First-principles data

r²SCAN+rVV10 run on (111) C1 N1 Na1 S1 surface (Pnma) finished: surface energy = 0.25 J/m2
RPBE run on (01-11) trigonal SrGe2 surface finished: adsorption energy of H by RPBE = -0.11 eV, adsorption energy of N by RPBE = 0.45 eV, adsorption energy of H less that of N by RPBE = -0.56 eV
r2SCAN run on Ca7Hf12SnO32 (Cm) finished: formation energy = -3.52 eV/atom
G₀W₀@HSE06 run on In1 Te2 Y1 (R-3m), start: HSE06 finished: least direct gap by G0W0 from HSE06 = 1.61 eV, excess of the least direct gap over the band gap by G0W0 from HSE06 = 1.04 eV
r2SCAN run on FeCoSi2 (P21), (100) surface (remark: on (100), O next to Co and Si, H to Fe) finished: energy of H2O's fragments side by side in r2SCAN = -1.17 eV
r²SCAN for the defects, against the other code's G0W0 band edges run on ordered Ga0.25Al0.75As (P-43m) finished: p-type doping limit above G0W0's valence-band top = 0.13 eV, n-type doping limit below G0W0's conduction-band bottom = -0.66 eV
r2SCAN run on (001) Cd1 Cs1 Na1 S2 surface (I-4m2) finished: ionization potential = 3.31 eV
r2SCAN run on BaAg2Au3 (Cmcm), (130) surface (remark: perhaps lowered by a distortion) finished: surface energy = 0.71 J/m2
r2SCAN run on Gd1 La2 O3 (P-3m1) finished: magnetic moment = 0.00 μB/atom
a learned potential, on slabs that it relaxed and DFT didn't run on As1 In1 Ni6 (P4/mmm), face: (0 0 1) finished: mean surface energy of the equilibrium shape, from slabs that a learned potential relaxed and DFT didn't = 1.92 J/m², share of the equilibrium shape on its main form of face, from slabs that a learned potential relaxed and DFT didn't = 54 %, flatness of the equilibrium shape, from slabs that a learned potential relaxed and DFT didn't = 1.04, elongation of the equilibrium shape, from slabs that a learned potential relaxed and DFT didn't = 1, sphericity of the equilibrium shape, from slabs that a learned potential relaxed and DFT didn't = 0.94, share of the equilibrium shape on {001}, from slabs that a learned potential relaxed and DFT didn't = 5.3 %
r²SCAN+rVV10 run on Cd4 Mn1 S4 Se1 (I-4) (remark: the magnetic order is undecided) finished: magnetic moment = 0.50 μB/atom
r²SCANh run on Bi3 Lu1 O36 Ta12 (Cm) finished: computed band gap = 4.27 eV
r²SCAN+rVV10 run on (40-1) Au2 Na1 Sb2 surface (C2/m) finished: surface energy = 0.48 J/m2
r²SCAN, against HSE06's band edges run on O4 Se1 Te1 (Ima2), antimony dopant on a selenium site finished: defect's donor level, below the conduction-band bottom = 3.08 eV, defect's acceptor level, above the valence-band top = 1.11 eV, defect's deepest level, from the nearer band edge = 1.11 eV
r2SCAN run on (10-1) Mg1 N3 Zr2 surface (C2/m) finished: work function = 2.18 eV
r2SCAN run on N4 Nb2 Th1 (Cmcm) finished: volume = 12.4 Å³/atom